First-principles data

formula & method & nearest surface Ni distance from adsorbate C [Å] & nearest surface Ni distance from adsorbate N [Å] & longest C-N bond length in the adsorbate [Å] & C–C bond length in the adsorbate [Å] \\
\hline
CH$_{3}$NC(CH$_{3}$)NC adsorbed on the Ni(111) surface & rev-vdW-DF2 & 1.89 & 1.94 & 1.46 & 1.51 \\